{"compound": "gaseous WF5(SMe)⁺", "system": "doublet, cation of: pentafluoro(methanethiolato)tungsten", "method": "ωB97X-D3(BJ)", "θ_max(F–W–S) [degrees]": 180}